DFT (PBEsol) run on CsZnInCl6 (P312) finished: incompressibility = 19 GPa
DFT (PBEsol) run on V2Pd (No. 129) finished: incompressibility = 201 GPa
SevenNet-0 (machine-learned potential) run on LaO3 (No. 63) finished: incompressibility = 78 GPa
MACE-MPA-0 (machine-learned potential) run on orthorhombic perovskite YInO3 finished: incompressibility = 147 GPa
PET-OMat-S (machine-learned potential) run on V2Ir3Zn (No. 123) finished: incompressibility = 225 GPa
hybrid DFT (HSE06) run on Zn2GaPN4 (No. 31) finished: incompressibility = 197 GPa
PET-OMat-S (machine-learned potential) run on Ga4Al2PSb2As3 (P1) finished: incompressibility = 56 GPa
PET-MAD-S 1.6 (machine-learned potential) run on TiTa2Mo6 (No. 162) finished: incompressibility = 183 GPa
PET-OMat-S+D3(BJ) (machine-learned potential) run on ZrGeSSe3 (No. 36) finished: incompressibility = 32 GPa
SevenNet-0 (machine-learned potential) run on Mg3NiPd2Ga3 (No. 189) finished: incompressibility = 88 GPa
PET-MAD-S 1.6 (machine-learned potential) run on ordered Zn0.125Cd0.125Hg0.75Te (No. 6) finished: incompressibility = 40 GPa
PET-OMat-S (machine-learned potential) run on ordered Hf0.25Ti0.75C (No. 64) finished: incompressibility = 219 GPa
PET-OMat-S (machine-learned potential) run on PtZnCo7 (Imm2) finished: incompressibility = 171 GPa
PET-MAD-S 1.6 (machine-learned potential) run on Ta4Nb5W (No. 38) finished: incompressibility = 126 GPa
DFT (PBEsol) run on Mg8Pd2Sn3 (Cmmm) finished: incompressibility = 53 GPa
PET-OMat-S (machine-learned potential) run on ordered CuCNSe0.75S0.25 (No. 160) finished: incompressibility = 43 GPa